- tetragonal Ta₂Co₂GaSb (space group No. 122): r²SCAN+SOC valence spin splitting 0.00 meV, valence spin splitting coefficient α 0.13 eV Å, conduction spin splitting 0.00 meV
- orthorhombic Cs₂BaCl₄ (space group No. 55): r²SCAN+SOC valence spin splitting 0.00 meV, valence spin splitting coefficient α 0.00 eV Å, conduction spin splitting 0.00 meV, conduction spin splitting coefficient α 0.00 eV Å
- orthorhombic Cs₂AuCl (space group No. 63): r²SCAN+SOC valence spin splitting 0.00 meV, valence spin splitting coefficient α 0.00 eV Å, conduction spin splitting 0.00 meV, conduction spin splitting coefficient α 0.00 eV Å
- hexagonal LaP₃O₉·3H₂O (space group No. 174): r²SCAN+SOC valence spin splitting 0.00 meV, conduction spin splitting 8 meV
- Ag2PS3 (space group P21/c): r²SCAN+SOC valence spin splitting 0.00 meV, valence spin splitting coefficient α 0.00 eV Å, conduction spin splitting 0.00 meV, conduction spin splitting coefficient α 0.00 eV Å
- C14H23NO2 (space group P-1): r²SCAN+SOC valence spin splitting 0.00 meV, valence spin splitting coefficient α 0.00 eV Å, conduction spin splitting 0.00 meV, conduction spin splitting coefficient α 0.00 eV Å
- orthorhombic KH₂SeI (space group No. 51): r²SCAN+SOC valence spin splitting 0.00 meV, valence spin splitting coefficient α 0.00 eV Å, conduction spin splitting 0.00 meV, conduction spin splitting coefficient α 0.00 eV Å
- C16H15NO (space group P1): r²SCAN+SOC valence spin splitting 0.00 meV, conduction spin splitting 0.00 meV